Simulation summary

We ran PBEsol on CoPd3 in Pm-3m (on the lattice of Pd3Ir) and found that its net magnetization is 0.81 μ_B/atom. In experiments on unstrained CoPd3 (phase not stated), the saturation moment per atom is 0.85 μB (extrapolated to 0 K and infinite field, magnetic induction).
When NaNiMo2O8 in P2/c is calculated with PBE+U, the net magnetization is 0.08 μ_B/atom.
When cubic BiFeO₃ is calculated with PW91, the net magnetization is 0.54 μ_B/atom. Experiment gives BiFeO3 (perovskite) a saturation moment per atom of 0.01 μB (in a saturating field, 5 K, weak ferromagnetism of canted antiferromagnet, epitaxial film, SQUID magnetometry).
We ran PBE on CuAlCr₄S₈ in F4̄3m, no. 216 (+1% uniaxial strain parallel to [111]) and found that its net magnetization is 0.86 μ_B/atom.